With optB88-vdW, we obtain for a neutral W-on-Se antisite (site 1 of 3) in TaWSSe3 [P3m1] (24-atom cell) a density of electronic states g(E) within roughly 0.4 eV on either side of the Fermi level of 0.504 states/eV per atom.